DFT results

Formula & Space group & Case & Theory & Remark & Result \\
\hline
MoSiGe & P3212 & -0.75% biaxial strain in the (0001) plane & PBEsol & - & atomic volume 14 Å³ per atom \\
monoclinic ordered MgS₀.₆Se₀.₄ & Cm & under biaxial strain of +2.4% in the (001) plane & PBEsol & - & atomic volume 24 Å³ per atom \\
trigonal ZrIn₂Br₆ & P3̄m1 & - & r2SCAN+rVV10 & doubtful & density 4.602 g cm⁻³ \\
triclinic ZnCoI₃Br & P1 & - & r2SCAN+D3(BJ) & - & atomic volume 36 Å³ per atom \\